Simulation summary

At the r2SCAN on HSE06 geometries level, Rh in an interstitial position in sapphire (aluminum(III) oxide) (charge 0, spin 1/2, about C1 symmetry, nucleus: Al with 5 O at 1.78 to 2.20 Å and 1 Rh at 2.16 Å, 2.16 Å from the atom with the most spin) shows a quadrupole coupling eQVzz/h of ²⁷Al of -16.2 MHz and a net spin on the atom (in its Voronoi cell) of -0.024 electrons. At the PBEsol on HSE06 geometries level, Si at the Al position adjacent to Ti at the Al position in wurtzite aluminium nitride (space group P6₃mc) (charge 0, spin 1, about C1 symmetry, nucleus: Al with 4 N at 1.83 to 1.91 Å, 3.14 Å from the atom with the most spin) shows a quadrupole coupling eQVzz/h of ²⁷Al of -3.62 MHz and a net spin on the atom (in its Voronoi cell) of 0.008 electrons.